DFT results

Within SG4, monoclinic Ta4Pt in C2/m, No. 12 is found to have a formation energy from the elements of -0.20 eV atom⁻¹.